r²SCAN+rVV10 gives tetrakis(dimethylamido)hafnium adsorbed on a full inhibitor layer of pinacolborane (bound by HBpin + H* → BC6H12O2* + H2; 1.7 per nm²), less one molecule per cell, on a-Si3N4 with an areal density of 4.3 per nm² for NH2 and 4.3 per nm² for NH (simulation cell cross-section 1.16 nm²) (remark: crowded by its periodic images; one patch of a glass that a learned potential made; the slab has a lower form) a nearest-neighbour distance from the molecule's N to surface H of 1.98 Å, a nearest-neighbour distance from the molecule's Hf to surface N of 2.51 Å, an elevation of the precursor's Hf above the highest non-hydrogen atom of the undisturbed layer of -2.2 Å and a sum of the Bader net atomic charges over the adsorbed molecule of -0.05 e.